formula; symmetry; system; theory; computed maximum gap around the Fermi energy [eV]; computed energy of the lowest unoccupied state relative to the highest occupied state [eV]
ZnCd2MgO4; P1; V(Mg)^0, 32-atom cell; vdW-DF2; 0.601; 0.000